First-principles data

DFT-HSE06 predicts that monoclinic double perovskite TaLuSr₂O₆ has a magnetic moment of 0.00 μ_B/atom.
r²SCAN+U gives V₂AsF₃ (I4/mmm) a magnetic moment of 0.00 μ_B/atom.